Calculated properties

## Hf1 Si4 Ti1 Zr2 (Pm)
DFT (PBE) results
V/N: 17 A^3/atom